{"compound": "AgCd2AlTe4", "space_group": "#82", "method": "DFT (r2SCAN)", "formation enthalpy [eV per atom]": -0.50}
{"compound": "LiZn2F5", "space_group": "#15", "system": "temperature: 900, bands: hse06, carriers: electrons, doping: 19", "method": "r²SCAN's bands fitted to HSE06's (with spin-orbit coupling)", "bandgap of the input band structure (HSE06 with SOC) [eV]": 6.81}
{"compound": "Cs2Ce2Se5", "space_group": "#64", "method": "hybrid DFT (HSE06)", "calculated band gap Eg [eV]": 1.15}
{"compound": "CaCoSi2", "space_group": "P21/m", "system": "(101) surface, no spin", "method": "DFT (r2SCAN)", "surface energy per unit area [J m⁻²]": 1.24}
{"compound": "GaCrO3", "space_group": "#148", "method": "r²SCAN+U", "bulk modulus B0 [GPa]": 234}
{"compound": "Mg3ZnO4", "space_group": "Pm-3m", "method": "an independent-particle absorption spectrum (r²SCAN+rVV10, shifted to HSE06's gap)", "independent-particle birefringence Δn in the long-wavelength limit": 0.000, "spread of the absorption onset energy E_onset between polarisations [eV]": 0.00, "long-wavelength refractive index (IPA)": 1.79, "electronic contribution to the relative permittivity at the independent-particle level": 3.19, "calculated offset of the absorption edge above Eg [eV]": 1.11}
{"compound": "Cu2ZnBr4", "space_group": "P-42m", "method": "hybrid DFT (HSE06)", "volume [A^3/atom]": 26.3}
{"compound": "ZnGaAsS", "space_group": "#160", "method": "DD-r²SCANH with spin-orbit coupling", "calculated band gap Eg [eV]": 1.80}
{"compound": "kesterite Cu2ZnGeTe4", "method": "DFT (r2SCAN)", "volume [A^3/atom]": 27.2}
{"compound": "MgNi4Al8", "space_group": "#139", "method": "DFT (r2SCAN)", "volume [A^3/atom]": 13.8}
{"compound": "Rb2TeS4", "space_group": "#14", "system": "temperature: 300", "method": "Boltzmann equation in r²SCAN", "⟨Γ/ω⟩ (phonon BTE, r2SCAN, 300 K) [%]": 13.99}
{"compound": "Ag2HgSiSe3S", "space_group": "#8", "method": "hybrid DFT (HSE06)", "calculated band gap Eg [eV]": 1.22}
{"compound": "(11-2) C2F6 surface", "space_group": "#12", "method": "r²SCAN+rVV10", "surface energy per unit area [J m⁻²]": 0.11}
{"compound": "(031) Sc3AuO surface", "space_group": "#74", "method": "r²SCAN+rVV10", "surface energy per unit area [J m⁻²]": 1.83}
{"compound": "Sc2Hf3N4", "space_group": "#164", "method": "DFT (r2SCAN)", "volume [A^3/atom]": 12.8}
{"compound": "U3Co2Si7", "space_group": "#65", "method": "r²SCAN, from the optical spectrum", "ωp,intra [eV]": 1.65}
{"compound": "langasite-type Ba3Fe3SbSi2O14", "method": "r²SCAN+U, with HSE06's ε∞", "low-frequency dielectric constant": 12.0}
{"compound": "Cs4Tl2O", "space_group": "#166", "method": "DFT (r2SCAN)", "remark": "the magnetic order is undecided", "magnetic moment per atom [μB/atom]": 0.10}
{"compound": "Ti4CoAg", "space_group": "#123", "method": "DFT (r2SCAN)", "remark": "the magnetic order is undecided", "magnetic moment per atom [μB/atom]": 0.09}
{"compound": "(0001) Sb3Se4 surface", "space_group": "#166", "method": "r²SCAN+rVV10", "surface energy per unit area [J m⁻²]": 0.16}
{"compound": "Nb2Cr3Al", "space_group": "R-3m", "method": "DFT (r2SCAN)", "formation enthalpy [eV per atom]": -0.03}
{"compound": "TiW2O8", "space_group": "#15", "method": "r²SCAN, without spin-orbit coupling, over all directions", "me* [m_0]": 1.81}
{"compound": "FeCo4Ni4", "space_group": "#139", "method": "DFT (r2SCAN)", "formation enthalpy [eV per atom]": -0.02}
{"compound": "(010) La4GaTe3 surface", "space_group": "#13", "method": "DFT (r2SCAN)", "surface energy per unit area [J m⁻²]": 0.68}
{"compound": "(010) TaNbO4 surface", "space_group": "#4", "method": "DFT (r2SCAN)", "surface energy per unit area [J m⁻²]": 1.35}
{"compound": "Ba2Ir3O8", "space_group": "#12", "method": "Meep, on r²SCAN with the gap of HSE06", "ER of the wire-grid polarizer (WGP) at 248 nm [dB]": 13.3, "wire-grid polarizer transmittance at 248 nm [%]": 61}
{"compound": "Ta3AlC2", "space_group": "P63/mmc", "method": "r²SCAN, intrinsic part, bands filled at 300 K", "SHC for spin along the spin-current direction (r2SCAN) [ħ/e S/cm]": 270, "spin Hall conductivity σSH from the r2SCAN meta-GGA [ħ/e S/cm]": -587}
{"compound": "calcite-type ScBO3", "system": "start: r²SCAN", "method": "GW (G0W0@r²SCAN)", "calculated band gap Eg [eV]": 7.60}
{"compound": "(100) Ag3AsSe4 surface", "space_group": "#31", "method": "DFT (r2SCAN)", "remark": "may be polar", "surface energy per unit area [J m⁻²]": 0.31}
{"compound": "MgTa2O6", "space_group": "#136", "method": "MPB, on r²SCAN with the gap of HSE06", "lower wavelength bound of a waveguide's anomalous-dispersion regime [nm]": 602}
{"compound": "Ba3Hf2O7", "space_group": "#139", "system": "temperature: 300", "method": "Boltzmann equation in the hybrid HSE06", "direction-averaged lattice thermal conductivity κ_lat at 300 K from the HSE06 phonon BTE [W/m-K]": 3.52, "lattice contribution to the thermal conductivity at 300 K, minimized over direction (Boltzmann equation, HSE06 hybrid functional) [W/m-K]": 2.22, "κL,max/κL,min at 300 K (HSE06, BTE)": 1.87, "mean frequency-normalised phonon linewidth at 300 K from HSE06 Boltzmann transport [%]": 3.28, "wave-like tunneling fraction of κL at 300 K from the Boltzmann transport equation with HSE06 [%]": 11.30}
{"compound": "ZnWO4", "space_group": "P2/c", "method": "strained cells' levels (r²SCAN, without spin-orbit coupling)", "conduction-band deformation potential [eV]": 1.0}